NiCo$_4$MnMgYb$_2$ (Imma, #74) by r²SCAN -> maximum magnetic moment on an individual atom 3.46 μB, magnetisation μ$_{0M}$ 0.86 T, abs(P(E$_F$)) 72 %, ferromagnetic stabilization energy relative to the lowest competing magnetic order 35 meV per magnetic atom
Co$_2$Mn (I4/mmm, #139) by r²SCAN -> maximum magnetic moment on an individual atom 3.42 μB, magnetisation μ$_{0M}$ 2.35 T, abs(P(E$_F$)) 23 %, ferromagnetic stabilization energy relative to the lowest competing magnetic order 263 meV per magnetic atom